According to GGA-PBE, neutral Be_i in LiBeP (P4/nmm) (48-atom cell, from the pure elements) has a ΔEf of 3.76 eV.
At the GGA-PBE level, the (001) face of Ti2NbCN2 (Immm) (13.7 Å film) shows an E_surf of 2.39 J m⁻².
At the GGA-PBE level, calcium selenate (I41/a) shows a mean atomic volume of 13.0 A^3/atom.
At the GGA-PBE level, neutral Cd_i in MgCdZnO3 (Cm) (36-atom cell) shows a greatest distance moved by any host atom of 1.189 angstrom.
At the RPBE level, Bi_La (site 1 of 3) in La3FeO6 (R3) (1 in 12) shows a total spin moment ms of the cell of 20 Bohr magnetons and a maximum atom-resolved spin moment of 3.982 Bohr magnetons.
According to GGA-PBEsol, VO2(B) (C2/m) (remark: doubtful: it includes the strain energy of another functional's geometry) has an E_form of -2.51 eV atom⁻¹. Measurements on VO2 (monoclinic, P21/c) find a formation enthalpy of -718 kJ/mol (298 K).
According to r²SCAN, the (10-10) face of wurtzite aluminum monophosphide (16.7 Å film) has an ionisation energy of 5.90 eV.
At the LAK level, Sb substituting for Si (site 3 of 3) in SnSi3Ge4 (C2) (1 in 12) (remark: doubtful: it includes the strain energy of another functional's geometry) shows an energy of substitution of 1.02 eV.